{"compound": "an O vacancy with added H near the interface of amorphous Al2O3 on amorphous InGaZnO4", "system": "1.2 Å into the amorphous Al2O3 from interface 1", "method": "HISS", "remark": "one site in one model; one charge is only metastable; the passivant doesn't stay bonded at the defect; includes a wider rearrangement of the stack; the same calculation in HSE06 missed its lab check", "E(+3/+2) − E_V, with E_V of amorphous InGaZnO4 [eV]": 4.97}
{"compound": "missing O atom with Se added, near the boundary of amorphous SiO2 on amorphous InGaZnO4 (model 2)", "system": "0.5 Å into the a-InGaZnO4 from interface 1", "method": "HSE06", "remark": "one site in one model; the glass itself may hold the carrier; includes a wider rearrangement of the stack; this method missed its lab check", "E(+2/0) − E_V, with E_V of amorphous InGaZnO4 [eV]": 1.66}
{"compound": "V_O defect in the interface region of a-HfO2 on a-InGaZnO4", "system": "d = 6.4 Å from interface 1 into a-InGaZnO4, first shell 1 Ga / 2 In / 1 Zn", "method": "r2SCAN", "remark": "one site in one model; one charge is only metastable; the glass itself may hold the carrier; the defect moves or rebonds away from this site; not converged with the cell's size; a lower structure may be missing; the same calculation in HSE06 missed its lab check", "E(+2/0) − E_V, with E_V of amorphous InGaZnO4 [eV]": 2.38}